Compound & Space group & Case & Method & Result \\
\hline
ScGe2NbO6 & Amm2 & -2% biaxial strain in the (001) plane & hybrid DFT (HSE06) & calculated min. direct gap 4.080 eV \\
rhombohedral Y3LuO6 & #146 & biaxially strained by +1.2% in the (0001) plane & DFT-PBE & ΔE vs. the undeformed cell 3.683 meV per atom; half-trace of the in-plane stress tensor (compression negative) 3.527 GPa \\
trigonal AsAl3B2N6 & #156 & at a pressure of 1.5 GPa & rev-vdW-DF2 & a 2.912 Å; c-axis length 15.39 Å; density ρ 3.841 g/cm^3; average nearest-neighbor distance 1.734 Å; shortest center-to-vertex distance in the B coordination polyhedron 1.516 Å; distance from boron to the furthest atom in its first coordination sphere 1.734 Å \\
monoclinic In2GaAl3N6 & #8 & - & HSE06@PBE & calculated Eg 2.83 eV \\